Simulation summary

Within DFT-PBEsol, Ag2CdZn3Ga2S8 (P1) (+3% uniaxial strain along [010]) is found to have a hole mass (harmonic mean over directions) of 0.447 m_e, an energy relative to the unstrained cell of 3.946 meV/atom and a uniaxial stress, positive in tension of 2.142 GPa.
MgAl10O16 (R3m) (+1.6% uniaxial strain along [1-100]) was studied in hybrid DFT (HSE06), where its volume equals 9.3 Å³ per atom.
Within LAK, Fe₃Co₄Sn (P4/mmm, #123) is found to have a magnetic moment of 2.00 μB per atom.
Within DFT-PBEsol, Hg₅Zn₂Se₃Te₄ (R3m, #160) is found to have a volume of 30.2 Å³ per atom.